Computed values

a free-standing (011) film of 8 cation layers cut from polar orthorhombic (Pca21) HfO2, polar axis c, with 3 × (O replaced by 2 F) on each face per 37 Å² cell by r2SCAN+rVV10 (remark: not checked against measurements) => vacuum level at the polarization's positive face minus that at its negative face -0.62 eV